Relaxed structures from a DFT study of Hf at the coincidence interface of Mo(110) with β-Si3N4(0001)

They can include metastable forms and reference structures, such as a clean host or a free molecule. Learned potentials proposed many of the starting structures, and made any amorphous part.

A periodic cell (HfMo89N64Si48), relaxed in r2SCAN with the first 43 atoms held:
202
Lattice="0 7.7175 0 -13.6428 0 0 -1.589 -1.1952 25.0863" pbc="T T T"
Mo -8.42 0.877 0.298
Mo -11.044 1.123 0.42
Mo -5.679 1.087 0.377
Mo -12.134 3.573 0.398
Mo -6.43 3.648 0.365
Mo -1.152 3.65 0.389
Mo -9.145 3.692 0.401
Mo -12.894 6.326 0.419
Mo -1.97 6.362 0.403
Mo -0.095 1.065 0.539
Mo -3.803 3.901 0.468
Mo -4.747 6.328 0.488
Mo -2.956 1.171 0.599
Mo -10.226 6.048 0.669
Mo -7.429 6.262 0.733
N -11.529 1.501 22.033
N -2.222 1.028 22.066
N -6.637 1.457 22.091
Si -14.833 2.458 22.116
N -9.056 4.964 22.099
N -4.761 5.199 22.065
N -13.46 5.405 22.12
Si -10.848 -0.092 22.189
Si -8.401 1.648 22.213
Si -4.013 3.615 22.18
N -2.261 3.849 22.215
Si -1.586 5.47 22.223
Si -7.99 6.339 22.232
N -9.079 0.025 22.329
N -4.514 -0.034 23.431
Si -12.052 2.371 23.426
N -13.751 2.521 23.428
Si -2.784 0.249 23.51
Si -5.623 1.343 23.496
Si -12.49 5.491 23.542
Si -5.175 6.053 23.508
N -11.491 -0.788 23.635
N -8.998 2.539 23.582
N -4.45 2.666 23.573
N -11.335 4.028 23.596
Si -9.538 4.213 23.588
N -6.906 6.341 23.62
N -2.11 6.243 23.74
Mo -10.159 2.356 2.575
Mo -7.413 2.4 2.6
Mo -0.175 4.974 2.6
Mo -11.989 7.514 2.641
Mo -6.505 -0.106 2.715
Mo -12.909 2.391 2.695
Mo -4.707 2.437 2.672
Mo -1.977 2.444 2.656
Mo -11.086 4.907 2.679
Mo -8.317 4.923 2.741
Mo -5.599 4.966 2.721
Mo -2.887 5.009 2.674
Mo -9.253 7.547 2.679
Mo -1.077 7.536 2.668
Mo -3.813 7.554 2.677
Mo -13.814 1.114 4.885
Mo -11.081 1.099 4.89
Mo -8.364 1.107 4.878
Mo -5.613 1.118 4.887
Mo -2.89 1.117 4.907
Mo -12.001 3.664 4.887
Mo -9.262 3.66 4.882
Mo -6.523 3.671 4.905
Mo -3.787 3.69 4.906
Mo -1.077 3.697 4.902
Mo -12.9 6.249 4.881
Mo -10.181 6.247 4.892
Mo -7.442 6.254 4.912
Mo -4.716 6.252 4.908
Mo -1.982 6.263 4.907
Mo -12.005 -0.181 7.109
Mo -9.262 -0.175 7.101
Mo -6.529 -0.175 7.131
Mo -3.79 -0.166 7.14
Mo -1.077 -0.174 7.127
Mo -12.912 2.397 7.12
Mo -10.175 2.39 7.097
Mo -7.432 2.403 7.108
Mo -4.706 2.406 7.119
Mo -1.992 2.408 7.13
Mo -13.821 4.964 7.144
Mo -11.091 4.957 7.111
Mo -8.364 4.967 7.105
Mo -5.604 4.979 7.133
Mo -2.898 4.986 7.149
Mo -5.639 1.049 9.314
Mo -11.094 1.126 9.309
Mo -8.351 1.116 9.307
Mo -2.936 1.07 9.349
Mo -9.267 3.672 9.32
Mo -6.557 3.699 9.287
Mo -10.175 6.228 9.334
Mo -7.45 6.232 9.331
Mo -12.885 6.255 9.318
Mo -13.848 1.154 9.361
Mo -11.972 3.664 9.365
Mo -3.816 3.687 9.389
Mo -1.086 3.708 9.375
Mo -4.757 6.237 9.409
Mo -2.018 6.263 9.414
Mo -9.207 -0.144 11.395
Mo -4.861 2.419 11.398
Mo -1.017 -0.242 11.541
Mo -12.016 -0.13 11.466
Mo -7.445 2.421 11.471
Mo -8.346 4.848 11.546
Mo -13.603 5.012 11.484
Mo -6.508 -0.104 11.611
Mo -12.87 2.363 11.583
Mo -10.212 2.351 11.577
Mo -10.988 5.04 11.581
Mo -5.701 5.058 11.64
Mo -2.94 5.05 11.646
Mo -3.818 -0.149 11.768
Hf -2.125 2.29 11.787
N -2.383 0.613 13.156
N -6.758 1.341 13.43
N -11.536 1.423 13.364
N -2.297 3.715 13.411
Si -4.056 3.522 13.515
N -9.128 4.989 13.519
N -4.659 5.172 13.495
Si -1.383 6.065 13.487
Si -10.885 -0.282 13.578
Si -8.504 1.601 13.573
Si -14.227 3.39 13.614
Si -8 6.334 13.568
N -9.149 -0.034 13.654
N -13.625 5.044 13.788
N -4.6 0 14.726
Si -2.842 0.224 14.815
Si -5.683 1.398 14.832
Si -12.019 2.233 14.869
N -11.347 3.863 14.851
Si -9.598 4.08 14.9
Si -5.245 6.082 14.861
N -13.755 2.486 15.003
N -8.896 2.481 15.007
N -4.589 2.762 14.979
Si -12.418 5.235 15.022
N -7.001 6.255 14.986
N -2.046 6.406 15.021
N -11.43 6.669 15.03
N -2.31 1.069 16.282
N -11.568 1.405 16.349
N -6.616 1.429 16.34
Si -1.216 2.447 16.338
N -2.264 3.866 16.31
N -4.767 5.268 16.345
Si -10.84 -0.192 16.432
N -9.083 -0.007 16.401
Si -8.371 1.61 16.414
Si -4.032 3.661 16.365
N -9.105 4.9 16.377
Si -1.543 5.473 16.396
Si -8.028 6.292 16.408
N -13.42 5.305 16.451
N -4.558 0.009 17.738
Si -2.799 0.206 17.747
Si -5.607 1.428 17.771
Si -12.104 2.269 17.77
N -13.875 2.401 17.788
N -8.855 2.473 17.846
N -4.543 2.835 17.81
N -11.383 3.88 17.803
Si -9.616 4.065 17.817
Si -5.274 6.114 17.784
N -7.039 6.28 17.844
N -2.044 6.328 17.829
Si -12.425 5.301 17.867
N -11.358 6.707 17.875
N -2.283 1.029 19.204
N -11.595 1.441 19.217
N -6.594 1.46 19.226
Si -1.224 2.442 19.223
N -2.267 3.864 19.249
N -4.79 5.26 19.227
Si -10.835 -0.15 19.297
N -9.076 0.024 19.321
Si -8.357 1.633 19.29
Si -4.027 3.668 19.256
N -9.096 4.909 19.255
N -13.429 5.345 19.29
Si -1.559 5.478 19.285
Si -8.031 6.317 19.295
Si -2.799 0.19 20.649
Si -12.099 2.322 20.627
N -13.864 2.448 20.645
N -11.356 -0.964 20.749
N -4.56 0.002 20.677
Si -5.605 1.426 20.664
N -8.859 2.483 20.727
N -4.521 2.811 20.694
N -11.379 3.932 20.717
Si -9.602 4.088 20.704
Si -12.425 5.352 20.712
Si -5.277 6.104 20.67
N -7.035 6.31 20.732
N -2.073 6.305 20.735

A periodic cell (HfMo89N64Si48), relaxed in r2SCAN with the first 43 atoms held:
202
Lattice="0 7.7175 0 -13.6428 0 0 -1.589 -1.1952 25.0863" pbc="T T T"
Mo -8.42 0.877 0.298
Mo -11.044 1.123 0.42
Mo -5.679 1.087 0.377
Mo -12.134 3.573 0.398
Mo -6.43 3.648 0.365
Mo -1.152 3.65 0.389
Mo -9.145 3.692 0.401
Mo -12.894 6.326 0.419
Mo -1.97 6.362 0.403
Mo -0.095 1.065 0.539
Mo -3.803 3.901 0.468
Mo -4.747 6.328 0.488
Mo -2.956 1.171 0.599
Mo -10.226 6.048 0.669
Mo -7.429 6.262 0.733
N -11.529 1.501 22.033
N -2.222 1.028 22.066
N -6.637 1.457 22.091
Si -14.833 2.458 22.116
N -9.056 4.964 22.099
N -4.761 5.199 22.065
N -13.46 5.405 22.12
Si -10.848 -0.092 22.189
Si -8.401 1.648 22.213
Si -4.013 3.615 22.18
N -2.261 3.849 22.215
Si -1.586 5.47 22.223
Si -7.99 6.339 22.232
N -9.079 0.025 22.329
N -4.514 -0.034 23.431
Si -12.052 2.371 23.426
N -13.751 2.521 23.428
Si -2.784 0.249 23.51
Si -5.623 1.343 23.496
Si -12.49 5.491 23.542
Si -5.175 6.053 23.508
N -11.491 -0.788 23.635
N -8.998 2.539 23.582
N -4.45 2.666 23.573
N -11.335 4.028 23.596
Si -9.538 4.213 23.588
N -6.906 6.341 23.62
N -2.11 6.243 23.74
Mo -10.157 2.356 2.575
Mo -7.414 2.401 2.599
Mo -0.173 4.975 2.599
Mo -11.986 7.515 2.642
Mo -6.507 -0.107 2.718
Mo -12.906 2.392 2.694
Mo -4.709 2.438 2.671
Mo -1.976 2.446 2.655
Mo -11.082 4.909 2.681
Mo -8.317 4.924 2.744
Mo -5.599 4.967 2.72
Mo -2.889 5.012 2.672
Mo -9.252 7.548 2.681
Mo -1.076 7.537 2.664
Mo -3.815 7.556 2.676
Mo -13.809 1.117 4.883
Mo -11.077 1.102 4.893
Mo -8.361 1.109 4.884
Mo -5.611 1.123 4.885
Mo -2.888 1.119 4.9
Mo -11.997 3.665 4.887
Mo -9.259 3.664 4.889
Mo -6.522 3.675 4.908
Mo -3.786 3.695 4.902
Mo -1.076 3.701 4.894
Mo -12.9 6.251 4.88
Mo -10.178 6.25 4.898
Mo -7.436 6.257 4.914
Mo -4.715 6.257 4.91
Mo -1.98 6.266 4.901
Mo -11.995 -0.167 7.115
Mo -9.251 -0.174 7.105
Mo -6.529 -0.171 7.14
Mo -3.792 -0.167 7.133
Mo -1.078 -0.163 7.122
Mo -12.911 2.411 7.106
Mo -10.168 2.396 7.1
Mo -7.424 2.404 7.113
Mo -4.699 2.407 7.116
Mo -1.987 2.414 7.124
Mo -13.813 4.974 7.136
Mo -11.092 4.968 7.117
Mo -8.358 4.967 7.116
Mo -5.599 4.978 7.136
Mo -2.891 4.993 7.14
Mo -11.097 1.121 9.298
Mo -8.352 1.133 9.333
Mo -5.634 1.06 9.312
Mo -13.847 1.157 9.338
Mo -9.254 3.696 9.322
Mo -6.53 3.7 9.286
Mo -10.168 6.243 9.335
Mo -7.417 6.242 9.336
Mo -12.903 6.261 9.321
Mo -2.905 1.097 9.359
Mo -11.963 3.665 9.371
Mo -3.789 3.701 9.379
Mo -1.097 3.714 9.359
Mo -4.727 6.251 9.417
Mo -2.01 6.27 9.405
Mo -9.15 -0.164 11.39
Mo -12.039 -0.133 11.448
Mo -4.753 2.424 11.362
Mo -1.066 -0.189 11.538
Mo -7.386 2.421 11.525
Mo -8.287 4.857 11.524
Mo -13.622 4.985 11.481
Mo -6.464 -0.085 11.623
Mo -13.027 2.352 11.562
Mo -11.001 5.145 11.577
Mo -5.661 5.051 11.649
Mo -3.793 -0.053 11.73
Mo -2.055 2.285 11.718
Hf -10.256 2.413 11.741
Mo -2.875 4.988 11.659
N -2.361 0.674 13.132
N -11.548 1.402 13.387
N -2.366 3.641 13.365
N -6.715 1.291 13.462
Si -4.11 3.503 13.503
N -9.182 4.958 13.5
N -4.666 5.169 13.505
Si -1.34 6.094 13.467
Si -10.893 -0.306 13.567
Si -8.422 1.553 13.622
Si -14.311 3.351 13.602
Si -8.025 6.292 13.564
N -9.152 -0.052 13.659
N -13.655 4.994 13.786
N -4.579 -0.01 14.749
Si -2.828 0.244 14.807
N -11.356 3.83 14.848
Si -5.664 1.374 14.86
Si -12.051 2.207 14.87
Si -9.607 4.058 14.907
Si -5.246 6.079 14.864
N -13.785 2.461 14.985
N -8.882 2.465 15.019
N -4.599 2.755 14.986
Si -12.428 5.205 15.009
N -7.012 6.236 14.979
N -2.018 6.431 14.999
N -11.441 6.646 15.024
N -2.319 1.077 16.286
N -11.588 1.387 16.348
Si -1.225 2.45 16.338
N -2.269 3.875 16.29
N -4.771 5.265 16.347
Si -10.853 -0.209 16.425
N -9.092 -0.02 16.404
N -6.617 1.409 16.356
Si -8.374 1.593 16.432
Si -4.036 3.661 16.363
N -9.111 4.888 16.376
N -13.423 5.288 16.445
Si -1.541 5.481 16.38
Si -8.034 6.281 16.407
N -4.56 0.006 17.747
Si -2.803 0.205 17.747
Si -5.607 1.423 17.783
Si -12.109 2.26 17.769
N -13.88 2.404 17.784
N -4.544 2.833 17.811
N -11.386 3.87 17.799
Si -9.621 4.057 17.82
Si -5.277 6.11 17.787
N -7.043 6.272 17.842
N -2.042 6.33 17.819
N -8.859 2.465 17.854
Si -12.429 5.291 17.862
N -11.362 6.696 17.874
N -2.284 1.028 19.203
N -11.601 1.434 19.216
N -6.595 1.458 19.233
Si -1.226 2.442 19.222
N -2.269 3.864 19.242
N -4.791 5.258 19.228
Si -10.838 -0.157 19.295
N -9.079 0.019 19.322
Si -8.359 1.628 19.298
Si -4.029 3.667 19.256
N -9.098 4.905 19.254
N -13.43 5.341 19.287
Si -1.56 5.477 19.279
Si -8.033 6.313 19.294
Si -2.798 0.189 20.649
Si -12.101 2.319 20.626
N -13.865 2.447 20.643
N -11.357 -0.967 20.749
N -4.56 0.001 20.679
Si -5.604 1.425 20.668
N -8.861 2.482 20.73
N -4.52 2.81 20.694
N -11.381 3.93 20.715
Si -9.604 4.087 20.706
Si -12.427 5.35 20.71
Si -5.278 6.103 20.67
N -7.036 6.308 20.731
N -2.073 6.304 20.731

A slab (HfMo90N64Si48), relaxed in r2SCAN with the first 43 atoms held:
203
Lattice="0 7.7175 0 -13.6428 0 0 0 0 36.51" pbc="T T F"
N -2.222 1.028 15.489
N -11.529 1.501 15.456
N -6.637 1.457 15.515
Si -1.19 2.458 15.539
N -9.056 4.964 15.523
N -4.761 5.199 15.489
N -13.46 5.405 15.544
Si -8.401 1.648 15.637
Si -4.013 3.615 15.604
N -2.261 3.849 15.639
Si -1.586 5.47 15.646
Si -10.848 7.625 15.613
Si -7.99 6.339 15.655
N -9.079 0.025 15.752
Si -12.052 2.371 16.849
Si -2.784 0.249 16.934
Si -5.623 1.343 16.92
N -0.108 2.521 16.851
Si -5.175 6.053 16.932
N -4.514 7.683 16.855
N -8.998 2.539 17.006
N -4.45 2.666 16.996
N -11.335 4.028 17.02
Si -9.538 4.213 17.011
Si -12.49 5.491 16.966
N -6.906 6.341 17.044
N -11.491 6.929 17.059
N -2.11 6.243 17.164
Mo -10.009 7.399 18.808
Mo -0.08 2.378 18.908
Mo -10.734 2.497 18.911
Mo -8.019 2.453 18.875
Mo -2.741 2.455 18.899
Mo -0.84 5.131 18.929
Mo -3.559 5.167 18.913
Mo -12.633 7.645 18.93
Mo -7.268 7.608 18.887
Mo -5.392 2.706 18.978
Mo -6.336 5.132 18.998
Mo -1.684 7.586 19.049
Mo -4.545 7.692 19.109
Mo -11.815 4.852 19.179
Mo -9.018 5.067 19.243
N -2.416 3.802 6.514
Si -8.344 1.738 6.612
N -9.076 0.095 6.699
Si -8.046 6.368 6.687
N -1.877 0.241 6.821
N -11.557 1.447 6.916
N -6.613 1.826 6.983
Hf -7.169 3.962 6.954
N -5.119 4.893 7.002
N -9.033 4.988 7.04
N -0.094 5.224 7.126
Si -10.706 0.106 7.164
Si -3.917 3.762 7.153
Si -1.33 6.454 7.185
Si -0.982 3.725 7.272
Si -12.093 2.291 8.243
N -4.602 7.665 8.156
Si -2.852 0.116 8.276
Si -5.605 1.394 8.27
N -0.224 2.619 8.312
N -8.762 2.653 8.328
N -11.439 3.927 8.262
Si -9.703 4.166 8.329
Si -5.33 6.057 8.273
N -11.368 6.716 8.339
N -4.376 2.683 8.41
Si -12.441 5.323 8.379
N -7.068 6.237 8.352
N -2.252 6.197 8.586
N -9.115 0.085 9.707
N -2.272 0.98 9.725
Si -8.336 1.696 9.738
N -6.576 1.449 9.766
N -11.66 1.455 9.757
Si -1.233 2.38 9.75
Si -4.025 3.634 9.839
N -2.25 3.811 9.76
N -9.189 4.971 9.826
N -4.83 5.208 9.774
N -13.423 5.383 9.844
Si -8.083 6.337 9.77
Si -10.873 7.594 9.82
Si -1.56 5.424 9.916
Si -2.805 0.168 11.196
Si -5.608 1.399 11.21
Si -12.12 2.298 11.197
N -0.247 2.406 11.193
N -8.842 2.505 11.223
N -11.4 3.903 11.235
Si -9.629 4.091 11.242
Si -5.315 6.093 11.2
N -7.08 6.308 11.23
N -4.563 7.696 11.171
N -4.527 2.8 11.261
Si -12.425 5.331 11.27
N -2.064 6.291 11.317
N -11.372 6.748 11.259
N -2.282 1.015 12.634
N -11.6 1.46 12.634
Si -1.233 2.433 12.644
N -4.827 5.242 12.649
N -9.088 0.04 12.705
N -6.599 1.457 12.652
Si -8.363 1.649 12.679
Si -4.038 3.662 12.697
N -2.274 3.855 12.687
N -9.108 4.92 12.685
N -13.425 5.353 12.707
Si -8.046 6.329 12.699
Si -10.843 7.587 12.701
Si -1.555 5.462 12.75
Si -2.805 0.187 14.081
Si -5.613 1.42 14.091
Si -12.099 2.328 14.053
N -0.223 2.448 14.062
N -8.858 2.483 14.138
N -4.524 2.803 14.127
N -11.379 3.936 14.147
Si -9.6 4.088 14.129
Si -12.419 5.356 14.133
Si -5.291 6.1 14.092
N -7.047 6.319 14.144
N -4.565 7.714 14.1
N -2.08 6.302 14.176
N -11.357 6.764 14.157
Mo -11.741 1.158 21.085
Mo -9.004 1.202 21.11
Mo -1.758 3.776 21.105
Mo -13.568 6.318 21.148
Mo -6.294 1.241 21.184
Mo -3.562 1.245 21.162
Mo -0.847 1.193 21.208
Mo -12.668 3.71 21.193
Mo -7.19 3.77 21.232
Mo -4.474 3.814 21.184
Mo -10.84 6.347 21.19
Mo -2.661 6.339 21.179
Mo -8.093 6.414 21.231
Mo -5.404 6.361 21.187
Mo -9.903 3.726 21.252
Mo -13.573 2.465 23.394
Mo -10.839 2.469 23.404
Mo -8.106 2.48 23.422
Mo -5.372 2.493 23.407
Mo -2.655 2.499 23.402
Mo -11.758 5.055 23.41
Mo -9.029 5.064 23.43
Mo -6.299 5.059 23.419
Mo -3.564 5.067 23.401
Mo -0.835 5.051 23.394
Mo -12.654 7.619 23.406
Mo -9.943 7.637 23.399
Mo -7.205 7.643 23.4
Mo -4.472 7.64 23.413
Mo -1.747 7.632 23.392
Mo -11.754 1.196 25.629
Mo -9.023 1.201 25.642
Mo -6.293 1.206 25.641
Mo -3.561 1.204 25.629
Mo -0.836 1.201 25.624
Mo -12.66 3.77 25.632
Mo -9.934 3.77 25.634
Mo -7.201 3.775 25.643
Mo -4.472 3.778 25.641
Mo -1.744 3.772 25.627
Mo -13.573 6.344 25.63
Mo -10.843 6.346 25.643
Mo -2.653 6.346 25.633
Mo -8.115 6.35 25.645
Mo -5.382 6.354 25.639
Mo -13.571 2.486 27.871
Mo -10.843 2.489 27.879
Mo -8.116 2.488 27.879
Mo -5.381 2.487 27.878
Mo -2.653 2.486 27.873
Mo -11.754 5.058 27.874
Mo -9.022 5.063 27.882
Mo -6.293 5.06 27.88
Mo -3.564 5.059 27.875
Mo -0.836 5.059 27.875
Mo -12.663 7.633 27.875
Mo -9.936 7.632 27.878
Mo -7.204 7.635 27.881
Mo -4.475 7.631 27.877
Mo -1.747 7.632 27.874
Mo -11.756 1.202 30.003
Mo -9.025 1.204 30.006
Mo -6.293 1.2 30.003
Mo -3.561 1.202 30.005
Mo -0.837 1.203 30.003
Mo -12.66 3.775 30.005
Mo -9.937 3.773 30.005
Mo -7.202 3.775 30.004
Mo -4.47 3.775 30.003
Mo -1.742 3.775 29.999
Mo -13.572 6.346 30.002
Mo -10.843 6.349 30.007
Mo -8.116 6.345 30.005
Mo -5.383 6.347 30.004
Mo -2.654 6.348 30.001

A slab (HfMo90N64Si48), relaxed in r2SCAN with the first 43 atoms held:
203
Lattice="0 7.7175 0 -13.6428 0 0 0 0 36.51" pbc="T T F"
N -2.222 1.028 15.489
N -11.529 1.501 15.456
N -6.637 1.457 15.515
Si -1.19 2.458 15.539
N -9.056 4.964 15.523
N -4.761 5.199 15.489
N -13.46 5.405 15.544
Si -8.401 1.648 15.637
Si -4.013 3.615 15.604
N -2.261 3.849 15.639
Si -1.586 5.47 15.646
Si -10.848 7.625 15.613
Si -7.99 6.339 15.655
N -9.079 0.025 15.752
Si -12.052 2.371 16.849
Si -2.784 0.249 16.934
Si -5.623 1.343 16.92
N -0.108 2.521 16.851
Si -5.175 6.053 16.932
N -4.514 7.683 16.855
N -8.998 2.539 17.006
N -4.45 2.666 16.996
N -11.335 4.028 17.02
Si -9.538 4.213 17.011
Si -12.49 5.491 16.966
N -6.906 6.341 17.044
N -11.491 6.929 17.059
N -2.11 6.243 17.164
Mo -10.009 7.399 18.808
Mo -0.08 2.378 18.908
Mo -10.734 2.497 18.911
Mo -8.019 2.453 18.875
Mo -2.741 2.455 18.899
Mo -0.84 5.131 18.929
Mo -3.559 5.167 18.913
Mo -12.633 7.645 18.93
Mo -7.268 7.608 18.887
Mo -5.392 2.706 18.978
Mo -6.336 5.132 18.998
Mo -1.684 7.586 19.049
Mo -4.545 7.692 19.109
Mo -11.815 4.852 19.179
Mo -9.018 5.067 19.243
Si -3.583 5 5.746
Hf -3.735 2.325 6.517
N -2.323 3.66 6.542
N -9.061 0.001 6.713
Si -1.928 6.656 6.71
N -2.595 0.62 6.81
N -11.526 1.431 6.899
N -6.574 1.449 6.933
N -9.14 4.884 6.887
N -4.79 5.298 6.855
N -13.609 5.172 7.08
Si -8.275 6.207 7.143
Si -10.764 0.048 7.153
Si -8.177 1.444 7.164
Si -0.844 3.788 7.268
Si -5.31 6.047 8.249
Si -12.082 2.271 8.253
N -0.2 2.578 8.322
N -11.367 3.873 8.294
Si -9.625 4.046 8.267
Si -12.432 5.271 8.32
N -11.339 6.679 8.344
Si -5.714 1.373 8.409
N -8.9 2.41 8.369
N -4.468 2.604 8.396
N -7.097 6.297 8.362
N -2.126 6.469 8.442
N -4.722 7.677 8.43
Si -3.006 0.242 8.473
N -2.249 3.907 9.644
Si -1.232 2.465 9.748
Si -4.031 3.65 9.712
N -4.856 5.207 9.745
N -2.324 1.1 9.824
N -11.661 1.412 9.765
N -9.11 4.854 9.787
N -13.404 5.387 9.811
Si -1.533 5.536 9.759
Si -8.073 6.269 9.836
Si -10.899 7.548 9.83
N -9.127 7.711 9.769
N -6.668 1.471 9.862
Si -8.412 1.612 9.868
Si -2.807 0.204 11.245
Si -5.601 1.436 11.244
Si -12.129 2.282 11.192
N -0.249 2.438 11.197
N -4.523 2.833 11.213
N -11.409 3.888 11.229
Si -9.652 4.069 11.237
Si -12.445 5.313 11.249
Si -5.29 6.094 11.191
N -7.063 6.288 11.25
N -2.047 6.328 11.243
N -4.567 7.715 11.229
N -8.914 2.465 11.279
N -11.365 6.712 11.271
N -11.615 1.442 12.635
Si -1.231 2.452 12.646
N -4.81 5.252 12.644
N -9.086 0.026 12.726
N -2.274 1.03 12.671
N -6.603 1.477 12.677
Si -8.369 1.636 12.722
Si -4.033 3.667 12.662
N -2.274 3.867 12.655
N -9.108 4.909 12.672
N -13.432 5.353 12.693
Si -1.562 5.477 12.694
Si -8.042 6.316 12.713
Si -10.848 7.572 12.705
Si -12.104 2.324 14.05
N -4.563 0 14.118
Si -2.801 0.182 14.092
Si -5.602 1.43 14.1
N -0.223 2.459 14.066
N -4.517 2.813 14.114
N -11.384 3.934 14.141
Si -9.61 4.091 14.128
Si -12.432 5.354 14.122
Si -5.281 6.101 14.089
N -7.042 6.31 14.149
N -8.87 2.484 14.155
N -2.076 6.297 14.155
N -11.359 6.756 14.162
Mo -11.742 1.157 21.085
Mo -9.005 1.202 21.11
Mo -1.759 3.776 21.105
Mo -13.569 6.318 21.148
Mo -6.294 1.241 21.184
Mo -3.563 1.245 21.162
Mo -0.848 1.193 21.208
Mo -12.669 3.71 21.193
Mo -7.19 3.77 21.232
Mo -4.475 3.813 21.184
Mo -10.841 6.347 21.191
Mo -2.662 6.338 21.179
Mo -8.094 6.413 21.231
Mo -5.404 6.361 21.187
Mo -9.903 3.725 21.252
Mo -13.574 2.465 23.394
Mo -10.84 2.468 23.404
Mo -8.107 2.479 23.422
Mo -5.373 2.493 23.407
Mo -2.657 2.498 23.402
Mo -11.759 5.054 23.41
Mo -9.03 5.063 23.431
Mo -6.3 5.059 23.419
Mo -3.565 5.067 23.401
Mo -0.836 5.051 23.394
Mo -12.655 7.618 23.406
Mo -9.944 7.636 23.399
Mo -7.206 7.642 23.4
Mo -4.473 7.64 23.413
Mo -1.748 7.632 23.392
Mo -11.755 1.195 25.629
Mo -9.024 1.2 25.642
Mo -6.295 1.205 25.641
Mo -3.563 1.203 25.629
Mo -0.837 1.2 25.624
Mo -12.662 3.769 25.632
Mo -9.935 3.77 25.634
Mo -7.203 3.774 25.643
Mo -4.474 3.777 25.641
Mo -1.746 3.772 25.627
Mo -13.574 6.343 25.63
Mo -10.844 6.346 25.643
Mo -8.116 6.35 25.645
Mo -2.654 6.345 25.633
Mo -5.384 6.354 25.639
Mo -13.573 2.485 27.871
Mo -10.845 2.488 27.879
Mo -8.118 2.487 27.879
Mo -5.383 2.486 27.879
Mo -2.655 2.485 27.873
Mo -11.755 5.058 27.874
Mo -9.024 5.062 27.883
Mo -6.295 5.059 27.88
Mo -3.566 5.058 27.875
Mo -0.838 5.058 27.875
Mo -12.665 7.632 27.875
Mo -9.938 7.631 27.878
Mo -7.205 7.634 27.881
Mo -4.477 7.63 27.877
Mo -1.749 7.631 27.874
Mo -11.758 1.201 30.003
Mo -9.027 1.202 30.006
Mo -6.295 1.199 30.003
Mo -3.563 1.201 30.005
Mo -0.839 1.202 30.003
Mo -12.662 3.774 30.005
Mo -9.939 3.772 30.005
Mo -7.204 3.774 30.004
Mo -4.472 3.773 30.003
Mo -1.744 3.774 29.999
Mo -13.574 6.345 30.002
Mo -10.845 6.348 30.007
Mo -8.118 6.344 30.005
Mo -5.385 6.346 30.004
Mo -2.656 6.347 30.001
